Calculated properties

Q: What does ωB97M-V/SMD//B3LYP-D4 give for the third TS in the aqueous-phase Mo-O bond cleavage of MoO<sub>2</sub>(OH)-OMoO<sub>2</sub>OH (a cluster model of MoO<sub>3</sub>) by H<sub>2</sub>O<sub>2</sub> without breaking its O-O bond (3 further explicit waters, etchant at 1 mol/L, a path on which the metal first binds the new group; at this point: H transfer)?
A: The Wiberg bond index (WBI) for the Mo-O bond to the departing group is 0.72, the intrinsic atomic orbital (IAO) charge on the Mo center is 1.90 e and the leaving-oxygen IAO charge is -0.86 e.